Simulation summary

Q: What does DFT-PBEsol give for B2 YZn?
A: The density of states N(E) averaged over approximately E_F ± 0.2 eV is 1.161 states/eV per atom and the average Fermi velocity is 2.862 10⁵ m/s.

Q: What does SCAN give for rhombohedral C2TaV [No. 166] ((10-10) in-plane biaxial strain of +3%)?
A: The density of states N(E) averaged over approximately E_F ± 0.2 eV is 0.433 states/eV per atom and the average Fermi velocity is 4.665 10⁵ m/s.

Q: What does DFT (LDA) give for trigonal CNNbTa [No. 156]?
A: The density of states N(E) averaged over approximately E_F ± 0.2 eV is 0.407 states/eV per atom and the average Fermi velocity is 4.533 10⁵ m/s.

Task: estimate the PBE+D3(BJ) result for trigonal ISbTa [No. 156] (same cell size and shape as TaAsI).
Answer: density of states N(E) averaged over approximately E_F ± 0.2 eV 0.628 states/eV per atom and average Fermi velocity 4.814 10⁵ m/s

Q: What does DFT-r2SCAN give for monoclinic FeGe2Mn [No. 4]?
A: The density of states N(E) averaged over approximately E_F ± 0.2 eV is 0.508 states/eV per atom, the spin polarization near the Fermi level is -6.70 % and the largest local magnetic moment (spin contribution) is 2.711 μB.

Task: estimate the DFT-PBEsol result for trigonal FeNiPt [No. 156].
Answer: density of states N(E) averaged over approximately E_F ± 0.2 eV 0.888 states/eV per atom, average Fermi velocity 3.964 10⁵ m/s, spin polarization near the Fermi level -58.45 % and largest local magnetic moment (spin contribution) 2.841 μB

Q: What does DFT (LDA) give for rhombohedral CdN2Sn [No. 160] (same cell size and shape as ZnSnN2)?
A: The density of states N(E) averaged over approximately E_F ± 0.2 eV is 0.113 states/eV per atom.

Task: estimate the DFT-PBEsol result for monoclinic GePd2Si [No. 4].
Answer: density of states N(E) averaged over approximately E_F ± 0.2 eV 0.297 states/eV per atom

Q: What does DFT-PBE give for rhombohedral BLaNi2O6 [No. 155]?
A: The density of states N(E) averaged over approximately E_F ± 0.2 eV is 0.596 states/eV per atom, the spin polarization near the Fermi level is -49.51 % and the largest local magnetic moment (spin contribution) is 0.735 μB.

Q: What does LAK give for LaTiO2Se [P4/mmm] (on the lattice of LaTiO2S)?
A: The density of states N(E) averaged over approximately E_F ± 0.2 eV is 0.348 states/eV per atom.

Task: estimate the DFT (LDA) result for MgAgSb [F-43m] (+1.2% biaxial strain in the (001) plane).
Answer: density of states N(E) averaged over approximately E_F ± 0.2 eV 0.169 states/eV per atom and average Fermi velocity 7.176 10⁵ m/s

Q: What does PW91 give for hexagonal NTa [No. 186]?
A: The density of states N(E) averaged over approximately E_F ± 0.2 eV is 0.213 states/eV per atom and the average Fermi velocity is 2.968 10⁵ m/s.